According to DFT (r2SCAN), YRh4CuSn2 [R-3m, rhombohedral] has an yttrium 4d density of states at the Fermi energy per eV per yttrium atom of 0.23, a rhodium 4d density of states at the Fermi energy per eV per rhodium atom of 0.39, a copper 3d density of states at the Fermi energy per eV per copper atom of 0.14, a tin 5s density of states at the Fermi energy per eV per tin atom of 0.024 and a tin 5p density of states at the Fermi energy per eV per tin atom of 0.28. At the hybrid DFT (HSE06) level, Mn7Si3O14 [P21] shows a calculated Eg^dir of 2.28 eV. According to DFT (r2SCAN), HfRhPtGa [I-4m2, tetragonal] has a mean atoms-in-molecules (AIM) charge on Hf of 1.78 e, a mean atoms-in-molecules (AIM) charge on Rh of -0.79 e, a mean atoms-in-molecules (AIM) charge on Pt of -1.28 e and a mean atoms-in-molecules (AIM) charge on Ga of 0.28 e. According to DFT (r2SCAN), MgAgAl [Imma, orthorhombic] (remark: metallic, and in good metals electrons carry most of the heat) has a K/G of 1.74, a longitudinal sound velocity of 5.46 km s⁻¹, a shear sound velocity of 3.11 km s⁻¹, an average sound velocity of 3.46 km s⁻¹, a Debye characteristic temperature of 392 K and a κ_min of 0.94 W/m·K. At the r2SCAN shifted to the HSE06 gap level, Ca10(O2)(PO4)6 [P-3, trigonal] shows a refractive index extrapolated to infinite wavelength of 1.66, a high-frequency relative permittivity of 2.75, a n(589 nm) of 1.67, a long-wavelength birefringence of 0.015, an optical anisotropy Δn (589 nm) of 0.015 and an Abbe no. of 75. According to DFT (r2SCAN), Rh4Zn3Sn [P4/mmm, tetragonal] has an E_form of -0.53 eV atom⁻¹. According to DFT (r2SCAN), BiZnF6 [P-31c] has a n(Bi 6s) per atom summed over filled states of 1.5, an occupied Bi 6s band center relative to the Fermi level of -8.09 eV, a n(Bi 6p) per atom summed over filled states of 0.9, an occupied Bi 6p band center relative to the Fermi level of -5.14 eV, a n(Zn 3d) per atom summed over filled states of 9.9 and an occupied Zn 3d band center relative to the Fermi level of -4.27 eV. According to r2SCAN+rVV10, C9H19Br2N3O5Pt [P-1, triclinic] has a formation energy relative to the convex hull of 195 meV atom⁻¹, an energy of cohesion of 4.31 eV atom⁻¹, a density ρ of 2.63 g/cc and a formation energy with SOC of -0.423 eV atom⁻¹. According to hybrid DFT (HSE06), C2H9N2O5PTi [P2_1/c, monoclinic] has a calculated Eg^dir of 4.92 eV and a calculated energy gap including spin-orbit interaction of 4.92 eV. At the DFT (r2SCAN) level, BaZrPt [P4/nmm, tetragonal] shows a 450 nm reflectance of 42 %, a 550 nm reflectance of 38 %, a 633 nm reflectance of 46 % and a 650 nm reflectance of 47 %. At the r2SCAN+U+rVV10 level, K2MnI2Cl2 [C2/m, monoclinic] shows an electron effective mass along b of 1.0 m_0, an effective mass mn* for electrons 6° away from the c axis of 11 m_0 and an effective mass of electrons at an angle of 6° to the normal of the (100) plane of 22 m_0. At the DFT (r2SCAN) level, Ca2CrPt4Ge3 [P-4m2, tetragonal] shows a nearest-neighbour bond length d(Pt–Ge) of 2.42 angstrom, a nearest-neighbour bond length d(Cr–Pt) of 2.55 angstrom and a nearest-neighbour bond length d(Ca–Ge) of 3.18 angstrom. At the DFT (r2SCAN) level, La6YIn5 [Cmmm, orthorhombic] shows a mean local plus induced spin moment per Y atom of 1.6 μ_B. At the DFT (r2SCAN) level, Sc6Co2Ge [Immm, orthorhombic] shows a real relative permittivity (n² − k²) at 633 nm of 1.9 and an imaginary part of the dielectric function at 633 nm of 21. According to DFT (r2SCAN), Sc2TaAl9 [P4/mmm, tetragonal] has a principal EFG component Vzz at the Sc site of 0.74 ×10²¹ V/m², a η of the EFG at Sc of 0.00, an absolute value of eQV_zz/h at the scandium nucleus of 3.94 MHz, a highest Sc NQR frequency of 0.845 MHz, a principal EFG component Vzz at the Ta site of -7.76 ×10²¹ V/m² and a η of the EFG at Ta of 0.00. At the r2SCAN+U shifted to the HSE06 gap level, Pb5MnSb2O11 [Cmcm, orthorhombic] shows an index of refraction for a-polarized light (589 nm) of 2.36, a nb(589 nm) of 2.41 and a real part of the refractive index for E ∥ c at 589 nm of 2.40.